Simulation summary

Within DFT (r2SCAN), the tungsten molybdenum oxide WMoO₆ in R3m, rhombohedral is found to have a mean electronic permittivity of 5.17.